Computed values

PET-MAD-S 1.6 (machine-learned potential) predicts that ordered Sn0.5Ge0.5Pb2 (space group P3m1, #156) has a lowest optical phonon at the zone centre (negative if imaginary) of 19.66 cm⁻¹.
DFT-PBEsol predicts that a 2D slab of GaSbTe3 has a density of states within about 0.2 eV of the Fermi level of 0.396 states/eV per atom.
DFT (LDA) predicts that TiPt3SSe7 (space group Pm, #6) has a density of states within about 0.4 eV of the Fermi level of 0.244 states/eV per atom.
AM05 gives NiAg (space group R-3m) (at 1.5 GPa) a volume of 13.4 Å³/atom.
DFT-PBEsol predicts that ordered Ga0.5Al0.5Sb0.25P0.25As0.5 (space group Aem2, #39) ((010)-plane biaxial strain: -1.5%) has a mean electron effective mass of 0.14 m_e.
DFT-PBEsol predicts that Zn2HfSnO6 (space group R3, #146) ((0001)-plane biaxial strain: -1%) has a lattice constant a of 5.225 Å, a lattice constant c of 14.34 Å, a density of 7.698 g/cm³, a mean distance to the nearest neighbour of 1.991 Å, a shortest distance from Sn to its first shell of neighbours of 2.043 Å and a longest distance from Sn to its first shell of neighbours of 2.089 Å.
DFT-PBEsol predicts that AuCu3-type ThSn3 has a lowest optical phonon at the zone centre (negative if imaginary) of 79.20 cm⁻¹.
DFT (LDA) predicts that TaGe (space group F-43m, #216) has a density of 8.958 g/cm³, a mean distance to the nearest neighbour of 2.481 Å, a lattice constant a of 5.729 Å and a mean distance from the Ta site to its 4 nearest neighbours of 2.481 Å.
DFT-PBEsol predicts that FeNiSi2 (space group Pmn21, #31) ((001)-plane biaxial strain: -4.5%) has a lattice constant a of 2.797 Å, a lattice constant b of 5.059 Å, a lattice constant c of 6.226 Å, a density of 6.434 g/cm³, a mean distance to the nearest neighbour of 2.237 Å and a shortest distance from Si to its first shell of neighbours of 2.223 Å.
DFT (r2SCAN) predicts that gamma-Ni has a net magnetic moment of 0.70 μB/atom. Experimentally, Ni (Fm-3m) has a saturation moment per atom of 0.6 μB (fcc).
DFT (LDA) predicts that SrTiO2Se (space group Pmm2, #25) has a formation energy of -2.59 eV/atom.
DFT-PBEsol predicts that BeCd2HgSe4 (space group Pmm2, #25) has a shear modulus (Hill average) of 19.50 GPa and a Young's modulus (Hill average) of 52.37 GPa.